## Zr2Pd2InP (I-42d), +1.5% biaxial strain in the (100) plane
DFT (PBEsol) results
50th-percentile optical transition energy: 2.372 eV
strain energy: 4.873 meV/atom
mean in-plane stress σ$_{∥}$ (positive = tensile): 2.686 GPa